* BiSb₂GaTe₆ [P1], neutral vacancy on the Te sublattice (V_Te) (next to 2 Ga), 30-atom supercell: r2SCAN0 calculated largest eigenvalue gap in the neighborhood of the Fermi level 1.128 eV, calculated energy of the lowest unoccupied state relative to the highest occupied state 1.128 eV
* Ru₂Rh₃CoAl₆ [I4/mmm], neutral Ru antisite on the Rh site (Ru_Rh) (site 2 of 2), 24-atom supercell: r2SCAN-L DOS within ~0.4 eV of E_F 0.336 states/eV per atom
* HfV₆Ge₆ [P6/mmm], (10-11)-oriented surface, 11.7 Å slab: r2SCAN calculated energy band gap 0.00 eV
* Ti3Te5 [P-1], neutral Te vacancy (site 3 of 5), 32-atom cell: BEEF-vdW DOS within ~0.4 eV of E_F 0.854 states/eV per atom
* MnB [Cmcm], (001)-oriented surface, 8.8 Å slab: r2SCAN mean nearest-neighbour (NN) spacing 1.960 Å, film thickness (nucleus to nucleus) 7.410 Å, minimum distance between any two atoms 1.759 Å
* ZrMoSeTe₃ [P3m1], neutral vacancy on the Mo sublattice (V_Mo), 24-atom supercell: rVV10 DOS within ~0.4 eV of E_F 0.694 states/eV per atom
* CaGe2O5 [P-1], Mo substituting for Ge (site 2 of 3), 1 in 12: PBEsol substitutional energy 0.13 eV
* TiPt₂ [Immm], (010)-oriented surface, 5.7 Å slab: LDA work function φ 4.34 eV
* tetragonal rutile VO₂, substitutional Se impurity at the O site (Se_O), 25% Se-doped: r2SCAN+rVV10 DOS within ~0.4 eV of E_F 0.419 states/eV per atom, spin polarisation near the Fermi level 82.20 %, total magnetization of the cell 2.006 μ_B, maximum atom-resolved spin moment 1.096 μ_B
* CsRb₃Cd₂Sn₂ [Pm], neutral vacancy on the Sn sublattice (V_Sn) (8-fold site), supercell size: 32 atoms, reference: pure elements: vdW-DF-C09 (remark: doubtful: it includes the strain energy of another functional's geometry) energy of formation 2.34 eV
* SrYSe₂F [P4/nmm], (100)-oriented surface, 8.1 Å slab: HSE06 calculated energy band gap 1.61 eV
* K₃Ir₂O₆ [R-3], substitutional Ba impurity at the K site (Ba_K), 1 out of 12: LDA (remark: doubtful: it includes the strain energy of another functional's geometry) substitutional energy -2.37 eV
* Y₈Sb₃PTe₄ [R-3m], neutral Sb antisite on the Y site (Sb_Y) (next to 3 Sb and 3 Te), 32-atom supercell: r2SCAN+D3(BJ)+SOC DOS within ~0.4 eV of E_F 0.394 states/eV per atom
* Fe₃RhCo₂ [P4/mmm], (110)-oriented surface, 6.0 Å slab: HSE06 (remark: doubtful: it includes the strain energy of another functional's geometry) surface energy γ 2.48 J/m²
* TmVO4 [I41/amd], (110) surface, 5.0 Å film: HSE06 net magnetic moment μ 0.33 μ_B/atom
* ScZr2Rh4Zn [R-3m], Au substituting for Zn, 1 in 4: r2SCAN a-axis lattice constant 4.520 Å, unit cell dimension c 22.18 Å, ⟨d⟩ from the doped site to its 14 NNs 2.965 Å, ΔV_atom/V_atom 0.476 %
* PdGeSe₃ [C2/m], substitutional Ga impurity at the Ge site (Ga_Ge), 1 out of 6: LDA (remark: doubtful: it includes the strain energy of another functional's geometry) substitutional energy -0.22 eV
* BaAu₆Si₈ [R-3]: r2SCAN DOS within ~0.4 eV of E_F 0.339 states/eV per atom
* Sr₃Nb₄O₁₂ [Im-3], substitutional Hf impurity at the Nb site (Hf_Nb), 1 out of 8: r2SCAN DOS within ~0.4 eV of E_F 0.169 states/eV per atom
* Ta₂Sn₃S₂Se₈ [P3m1], substitutional Br impurity at the S site (Br_S) (next to 3 Ta), 1 out of 6: r2SCAN+SOC DOS within ~0.4 eV of E_F 0.287 states/eV per atom
* WB2 [R-3m], neutral O interstitial, 36-atom cell: HSE06 DOS within ~0.4 eV of E_F 0.146 states/eV per atom
* Sr₄Zn₂AlSi₅ [P-6m2], neutral vacancy on the Si sublattice (V_Si) (site 2 of 4), 36-atom supercell: r2SCAN DOS within ~0.4 eV of E_F 0.303 states/eV per atom
* Ti₅O₂ [C2/c]: MACE-MPA-0 (machine-learned potential) G_H 62.79 GPa, Young's modulus (Voigt–Reuss–Hill average) 163.7 GPa, Poisson's ratio ν_H in the Hill approximation 0.303, longitudinal sound velocity v_l (polycrystalline) 6.699 km s⁻¹, speed of sound (shear waves, polycrystal) 3.560 km s⁻¹, θ_D^el 503.8 K
* MgSn₃O₄ [C2/m]: rVV10 (remark: without LO-TO splitting) highest-frequency Γ mode without LO–TO splitting 543 1/cm
* Zr₅Ag [P4/mmm], (101)-oriented surface, 9.2 Å slab: MEAM (force field) surface energy γ 2.12 J/m²
* RuB [P-6m2], substitutional Mo impurity at the Ru site (Mo_Ru), 1 out of 18: PET-OMAD-S (machine-learned potential) substitutional energy 0.60 eV
* BaLa₂SnO₆ [P2₁/c], (001)-oriented surface, 13.1 Å slab: HISS calculated energy band gap 4.24 eV
* TeSe₂ [C2], neutral vacancy on the Te sublattice (V_Te), 24-atom supercell, Te-rich conditions: r2SCAN+D3(BJ) energy of formation 1.46 eV
* InSbSe [Cm]: PET-OMat-S+D3(BJ) (machine-learned potential) lowest optical phonon frequency at Γ (imaginary shown as negative) 35.51 1/cm
* La₈AgGa₂ [C2/m]: PBEsol volume 29.4 Å^3/atom
* GdAlO₃ perovskite: r2SCAN maximum atom-resolved spin moment 6.926 μ_B; vs experiment: ordered moment = 6.1 μB (for Gd, below 0.83 of the Néel temperature, neutron diffraction)
* HfTiMoCo [F-43m], (110)-oriented surface, 8.8 Å slab: HSEsol work function φ 4.30 eV